Ni9InAl2 in P4/mmm by r²SCAN → free-carrier plasma energy without interband screening 4.10 eV, lowest of the three principal unscreened plasma energies 3.80 eV, lowest plasmon frequency 18.11 eV, plasmonic quality factor −ε_1/ε_2 at 633 nm 0.54, total solar absorptance of an opaque surface 34 %, daylight transmittance of a 10 nm film 22 %